Computed values

crystalline NbScC₂ on top of a-HfSiO₄, interfacial oxygen 4.5 nm⁻²
functional: r2SCAN
remark: a learned potential made the glass
metal work function after separation from the dielectric: 4.610 eV

WSi₂N₄/SnSe vdW heterojunction
functional: HSE06 with r2SCAN's spin-orbit shift
theoretical energy gap of SnSe: 1.510 eV
theoretical energy gap of WSi₂N₄: 2.730 eV

Sc₃Si₅ on a H-terminated diamond(111) substrate
functional: r2SCAN
interfacial energy: -0.05 J/m²

TaSb₂(10-1) [C2/m]/MoO₃(100) [Pnma] stack
functional: r2SCAN+rVV10
shortest interfacial contact distance: 2.01 angstrom
interfacial dipole shift: -1.79 eV

TaN(10-10) [P-6m2]/AgGaS₂(101) [I-42d] stack
functional: r2SCAN+rVV10 with HSE06 band edges
remark: this method failed a lab check: a barrier's change between two metals on one substrate
barrier height ΦBn: 1.78 eV
barrier height ΦBp: 0.50 eV

ZnGeAs₂(110) [I-42d]/AlAs(110) [F-43m] junction
functional: r2SCAN+rVV10
remark: not checked against measurements
VBM of ZnGeAs₂ relative to AlAs: 0.64 eV
CBM of ZnGeAs₂ relative to AlAs: -0.43 eV

interface between Mo(110) and Sc₂Si₂O₇(110) (thortveitite structure)
functional: r2SCAN+rVV10
remark: this method failed a lab check: a work of adhesion's change between two substrates
work of separation: 1.43 J/m²
work of adhesion (capped at twice the metal surface energy): 1.43 J/m²
contact angle: 125 °

interface between K(110) and SrO(001) (rock salt structure)
functional: r2SCAN+rVV10
remark: this method failed a lab check: a work of adhesion's change between two substrates
work of separation: 0.23 J/m²
work of adhesion (capped at twice the metal surface energy): 0.23 J/m²

P-6m2 InSe(0001) on Amm2 BaTiO3(100)
functional: r2SCAN+rVV10 with HSE06 band edges
VBM of InSe relative to BaTiO₃: 1.72 eV
CBM of InSe relative to BaTiO₃: -0.69 eV

InAs(110) [F-43m]/InGaSb₂(100) [P-4m2] [zincblende (110)] junction
functional: r2SCAN+rVV10
remark: not checked against measurements
VBM of InAs relative to InGaSb₂: -0.67 eV
CBM of InAs relative to InGaSb₂: -0.50 eV

ML InSe/In(001)
functional: r2SCAN+rVV10
unrelaxed W_sep: 0.309 J/m²
vertical separation dz at the interface: 3.268 angstrom
contact work function: 4.051 eV
shift of the vacuum level caused by the 2D overlayer: 0.163 eV

Si→As substitution at the TiN(111)∥4H-SiC(0001) interface, sheet concentration of 0.76×10¹⁴ atoms/cm²
functional: r2SCAN
remark: the reference site may not be converged; an idealized interface; this method failed its lab check on Si and Ge
difference in dopant formation energy, interface minus bulk 4H-SiC: -0.46 eV